DFT results

crystal  theory  zero-point renormalization of the band gap (r2SCAN phonons) [meV]  band gap renormalization at 300 K relative to the static lattice (r2SCAN phonons) [meV]  temperature coefficient of the bandgap dE_g/dT around 300 K using r2SCAN phonons [meV/K]
rock salt CaSe  r2SCAN's harmonic phonons, and in part a learned potential's expansion of a structure that it relaxed and DFT didn't  -90  -119  -0.198